Within HSE06, a vacancy of Ga next to interstitial H in zinc-blende GaAs [F-43m] (charge -1, spin 1/2, about Cs symmetry, nucleus: H with 1 As at 1.51 Å, part of the defect, 2.86 Å from the atom with the most spin) (remark: probably depends on the cell's size) is found to have an isotropic ¹H hyperfine coupling a of 0.11 MHz, an axial ¹H hyperfine coupling b (A∥ = a + 2b) of -1.37 MHz and a net spin on the atom (in its Voronoi cell) of 0.016 electrons.
Antisite silicon on the carbon sublattice adjacent to an interstitial hydrogen atom in 4H-SiC (4H polytype, charge 0, spin 1/2, on the hexagonal site of C, about Cs symmetry, nucleus: H with 2 Si at 1.66 to 1.84 Å, part of the defect and with the most spin) was studied in PBEsol on HSE06 geometries (remark: this charge is never the stable one), where its isotropic ¹H hyperfine coupling a equals 404 MHz, its axial ¹H hyperfine coupling b (A∥ = a + 2b) equals 3.11 MHz and its net spin on the atom (in its Voronoi cell) equals 0.225 electrons.